Computed values

## SnAg3Ge3SiP6 [I222], (011) surface
r2SCAN+rVV10 results
remark: may be polar
surface energy: 1.05 J/m²

## YPt2Be2 [I4/mmm], (112) surface
DFT-LDA results
surface energy: 1.87 J/m²

## HgCs2Ge [Cmcm], (311) surface
r²SCAN results
remark: may be polar
surface energy: 0.32 J/m²

## HgPd [P63/mmc], (20-21) surface
r²SCAN results
surface energy: 0.77 J/m²